Simulation summary

Crystal  Symmetry  Case  experiment  Theory  Remark  Result
single Ga atom on freestanding pristine monolayer 1H-MoSe2  -  at the relaxed adatom position  -  r2SCAN+rVV10  this method missed its lab check  normal distance to the central plane of the 2D layer 3.54 angstrom
the reaction HCO* → CO* + H* on Ru(0001)  -  -  -  harmonic transition-state theory on optB88-vdW//rev-vdW-DF2  the same calculation in rev-vdW-DF2 missed its lab check on barriers; no saddle, as the path falls straight to the products  log10 of the rate constant of the forward reaction in s⁻¹ at 200 °C 12.8; log10 of the rate constant of the forward reaction in s⁻¹ at 300 °C 12.8; log10 of the rate constant of the forward reaction in s⁻¹ at 400 °C 12.8; log10 of the reverse reaction rate per site in s⁻¹ at unit coverages and 300 °C 2.0
wz-AlN with a cation-site Gd concentration of 33.3%  -  (0001) film, biaxial strain ε = +1%, one quasi-random cation arrangement in an Al32Gd16N48 cell  -  r2SCAN+rVV10  -  CN_eff(Al) 3.9; average bond length of Al 1.931 angstrom; CN_eff(Gd) 4.1; average bond length of Gd 2.268 angstrom; CN_eff(N) 3.3; average bond length of N 1.975 angstrom
amorphous InGaZnO4 (cooled at 270 K/ps)  -  O atom (bonded to 1 In and 2 Ga; 3.06 Å from the defect) at an O vacancy holding one H (charge +1; as H on metal; the missing O was bonded to 1 In and 2 Ga; nearest metals Ga at 1.8 Å, Ga at 2.0 Å, In at 2.5 Å, In at 3.2 Å and Zn at 3.2 Å)  -  LAK on r2SCAN geometries  such values missed their lab check; a learned potential made the glass; includes a lasting rearrangement of the glass  electric quadrupole coupling constant C_Q of the O-17 nucleus 5.36 MHz
Ag_4/1T-HfS2 (monolayer)  -  lowest-energy geometry found, no chemical reaction with the support  -  PBEsol  the same calculation in r2SCAN+rVV10 missed its lab check  energy released per atom when isolated adatoms aggregate into the cluster (positive if exothermic) 0.31 eV; energy to remove one atom from the cluster as an isolated adatom 0.50 eV; E_form per atom (vs. bulk metal) 1.08 eV; E_b = (E_slab + n E_atom − E_cluster/slab)/n 2.01 eV; fragmentation energy, N → 2 + 2 atoms, both fragments adsorbed 1.78 eV
CHNH2 adsorbed on HfN(100) exposing both Hf and N atoms  -  -  -  optB88-vdW//rev-vdW-DF2  the same calculation in rev-vdW-DF2 missed its lab check  formation energy relative to CH4(g), NH3(g) and H2(g) 1.42 eV
CaIn  Pm-3m  r2SCAN-relaxed structure  -  r2SCAN with spin–orbit coupling  the lattice has imaginary phonons at 295 K in one or more functionals  ρ₀λ product (constant mean free path approximation) 12.7 ×10⁻¹⁶ Ω m²
zircon-type HfSiO4  -  N substituting for O paired with an O vacancy, charge 0, spin 1/2, about Cs symmetry, nucleus: O with 1 Si at 1.64 Å and 2 Hf at 2.11 to 2.24 Å, 1.64 Å from the atom with the most spin, mean of 2 alike  -  HSE06  this charge is never the stable one  site-projected net spin of p character (PAW sphere) 0.031 electrons
diamond cubic Si  Fd-3m  S on Si's site, net spin 0 μB at charge +2 and 1 μB at charge +1  Si (Fd-3m): defect level below the conduction band = 0.59 eV (for S, double donor, S+ to S2+, substitutional), defect level below the conduction band = 0.3 eV (for S, double donor)  DD-r2SCAN  -  (+2/+1) double donor level above the valence band 0.46 eV; (+2/+1) double donor level below the conduction band 0.69 eV
CCHCHCCHO* → CCHCHC* + HCO* on Ir(111)  -  -  -  harmonic transition-state theory on r2SCAN+rVV10//rev-vdW-DF2  the same calculation in rev-vdW-DF2 missed its lab check on barriers  log10 of the rate constant of the forward reaction in s⁻¹ at 200 °C 6.8; log10 of the rate constant of the forward reaction in s⁻¹ at 300 °C 7.9; log10 of the rate constant of the forward reaction in s⁻¹ at 400 °C 8.7; log10 of the reverse reaction rate per site in s⁻¹ at unit coverages and 300 °C 3.5
α-cristobalite SiO2(101) slab with 4.9 Si-H terminations per nm² of surface  -  reaction Si-H* + SiMe3(NMe2) → Si-NMe2* + SiHMe3 (SiMe3(NMe2) = (dimethylamino)trimethylsilane), slab cell with a surface area of 1.63 nm²  -  r2SCAN+rVV10  this method missed its lab check on barriers  energy barrier with respect to the adsorbed state 1.41 eV; apparent activation energy relative to the separated reactants 0.98 eV
Cu_i in amorphous Sc2O3  -  E_F = E_g/2 above the VBM  -  HSE06 on r2SCAN geometries  not checked against measurements; a learned potential made the glass  thermodynamically stable charge state 1 e